Calculated properties

monoclinic AsAl2BN4 (space group Cm) by optB88-vdW => electron band mass 1.14 m₀
MgZnSe2 (space group P3m1) by PBEsol => electron band mass 0.13 m₀